DFT results

* Hf2AlC (hafnium aluminum carbide) (#166): PET-OMAD-S (machine-learned potential) ΔH_f -0.71 eV/atom
* ordered Cs0.5Rb0.5Li2As0.5P0.5 (#25): PBEsol ΔH_f -0.56 eV/atom